Computed values

crystal	system	theory	remark	electron-impact ionization rate constant (Maxwellian EEDF, Te = 2 eV) [m³/s]	electron-impact ionization rate constant (Maxwellian EEDF, Te = 3 eV) [m³/s]	electron-impact ionization rate constant (Maxwellian EEDF, Te = 5 eV) [m³/s]	electron-impact ionization rate constant (Maxwellian EEDF, Te = 10 eV) [m³/s]
gaseous In(SH)3	name: tris(sulfanyl)indium	binary-encounter-Bethe (BEB) theory on G0W0 levels//ωB97X-D3(BJ)	not checked against measurements	6.3e-16	4.9e-15	2.9e-14	1.3e-13